Calculated properties

crystal  method  nearest-neighbour W–W spacing (minimum) [Å]
Σ19 (116)[1-10] symmetric tilt grain boundary in bcc W  DFT (r2SCAN)  2.58